Computed values

ordered GeSe0.25Te0.75 in Pmc2_1, biaxially strained by +3% in the (001) plane, cell otherwise fixed by HSE06 → theoretical band gap 0.84 eV
La6MoO12 in R-3 by PET-OMat-S (machine-learned potential) → lowest optical phonon at the zone centre (negative if imaginary) 89.51 cm⁻¹
In2VF6 in C2/m, ↑↓↑↓ spin stacking of (110) planes by PBE0 → magnetic moment 0.00 μB/atom
Ta4Mo3 in P6/mmm by r2SCAN → volume 17.4 Å³/atom
zinc-blende CdSe in F-43m by r2SCAN+D3(BJ) → density 5.585 g/cm³, mean distance to the nearest neighbour 2.644 Å, lattice constant a 6.106 Å, shortest distance from Cd to another atom 2.644 Å [measured: density = 5.74 g/cm³ (zincblende, 300 K), a = 6.05 Å (sphalerite, 298 K)]
MnI2 in C2/m, on the lattice of MnAt2 by TPSSh → largest spin moment on one atom 4.504 μB [measured: unstrained MnI2 (trigonal, P-3m1): ordered moment = 4.6 μB (for Mn, 1.3 K)]
MnFe2Ni2Ir7 in Cmm2 by HISS → theoretical band gap 0.00 eV
ZnInAsSe in R3m, under biaxial strain of +3% in the (0001) plane by HSE06 → lattice constant a 4.327 Å, lattice constant c 20.05 Å, density 5.118 g/cm³, mean distance to the nearest neighbour 2.533 Å, shortest distance from As to its first shell of neighbours 2.446 Å, longest distance from As to its first shell of neighbours 2.628 Å